First-principles data

GaN:Gd (33.3 cat%), layered hexagonal structure with the layers fixed flat (film constrained in plane to the (0001) net of the wurtzite phase, equibiaxial strain 0%, alloy modeled by one Ga₃₂Gd₁₆N₄₈ SQS) was studied in r2SCAN+rVV10, where its effective number of nearest neighbors of Ga equals 3.3, its mean bond length around Ga equals 1.894 Å, its effective number of nearest neighbors of Gd equals 4.1, its mean bond length around Gd equals 2.239 Å, its effective number of nearest neighbors of N equals 2.8 and its mean bond length around N equals 1.935 Å.

zb-GaN with 4.17% P on the anion sublattice (Ga₄₈P₂N₄₆ supercell, cell shape and volume relaxed to zero stress) was studied in r2SCAN+rVV10, where its effective number of nearest neighbors of Ga equals 3.9, its mean bond length around Ga equals 1.956 Å, its effective number of nearest neighbors of P equals 4.0, its mean bond length around P equals 2.211 Å, its effective number of nearest neighbors of N equals 4.0 and its mean bond length around N equals 1.951 Å.

Within r2SCAN+rVV10, GaN in the flat-layer P6_3/mmc-type hexagonal structure (planarity imposed), with Mg on 8.33% and Ti on 8.33% of cation sites (film constrained in plane to the (0001) net of the wurtzite phase, equibiaxial strain +2%, alloy modeled by one Ga₄₀Mg₄Ti₄N₄₈ SQS) is found to have an effective number of nearest neighbors of Ga of 3.3, a mean bond length around Ga of 1.901 Å, an effective number of nearest neighbors of Mg of 3.7, a mean bond length around Mg of 2.015 Å, an effective number of nearest neighbors of Ti of 3.9 and a mean bond length around Ti of 1.932 Å.

zinc blende GaN co-doped with 16.7% Zn and 16.7% Sn on the cation sites (0 GPa, Ga₃₂Zn₈Sn₈N₄₈ quasirandom supercell, single configuration) was studied in r2SCAN+rVV10, where its effective number of nearest neighbors of Ga equals 4.0, its mean bond length around Ga equals 1.950 Å, its effective number of nearest neighbors of Sn equals 4.0, its mean bond length around Sn equals 2.056 Å, its effective number of nearest neighbors of Zn equals 4.0 and its mean bond length around Zn equals 2.027 Å.